Computed values

BaSr3Bi2O [#107], temperature: 600, bands: hse06, carriers: electrons, doping: 19 | strained cells' levels (r2SCAN, without spin-orbit coupling) | conduction-band deformation potential 2.8 eV